optB88-vdW gives TaWS4 in P-6m2 (on the lattice of TaWSe4) a density of electronic states g(E) within roughly 0.2 eV on either side of the Fermi level of 0.429 states/eV per atom.

TPSS predicts that PdSn4 in Ccce has a density of electronic states g(E) within roughly 0.2 eV on either side of the Fermi level of 0.379 states/eV per atom.

GGA-PBE predicts that GdSeS in P4/nmm (+1.12% shear, axes [100] and [001]) (remark: doubtful) has a density of electronic states g(E) within roughly 0.2 eV on either side of the Fermi level of 0.350 states/eV per atom and a near-EF spin polarization of -50.66 %.

GGA-PBEsol predicts that ScYAg6 in R-3m has a density of electronic states g(E) within roughly 0.2 eV on either side of the Fermi level of 0.636 states/eV per atom.

r²SCAN gives ZrCuSi2 in P4/nmm (-2% isotropic strain within the (001) plane) a density of electronic states g(E) within roughly 0.2 eV on either side of the Fermi level of 0.340 states/eV per atom, a strain energy of 10.04 meV/atom and a ⟨σ∥⟩ (tension positive) of -5.361 GPa.

GGA-PBEsol gives PdCuP in P-62m a density of electronic states g(E) within roughly 0.2 eV on either side of the Fermi level of 0.347 states/eV per atom.

GGA-PBE predicts that SrFePt in Imma (uniaxially strained by +2.4% along [100], zero transverse strain) has a density of electronic states g(E) within roughly 0.2 eV on either side of the Fermi level of 0.736 states/eV per atom, a near-EF spin polarization of -60.89 % and a maximum site-projected spin moment of 2.858 μB.

PBE+D3(BJ) predicts that WPtS4 in P-6m2 (-2% isotropic strain within the (0001) plane) has a density of electronic states g(E) within roughly 0.2 eV on either side of the Fermi level of 0.577 states/eV per atom, a strain energy of 8.421 meV/atom and a ⟨σ∥⟩ (tension positive) of -3.469 GPa.

GGA-PBE gives LaCo2GeSi in I4mm (-2.25% isotropic strain within the (110) plane) a density of electronic states g(E) within roughly 0.2 eV on either side of the Fermi level of 0.897 states/eV per atom, a strain energy of 12.29 meV/atom and a ⟨σ∥⟩ (tension positive) of -4.854 GPa.

GGA-PBE gives InBNSb in R3m a density of electronic states g(E) within roughly 0.2 eV on either side of the Fermi level of 0.137 states/eV per atom.

r²SCAN gives TaPtSe4 in P2/m a density of electronic states g(E) within roughly 0.2 eV on either side of the Fermi level of 0.509 states/eV per atom.

GGA-PBE predicts that PtIn2 in Fm-3m has a density of electronic states g(E) within roughly 0.2 eV on either side of the Fermi level of 0.397 states/eV per atom and a Fermi velocity averaged over the Fermi surface of 11.03 10⁵ m/s.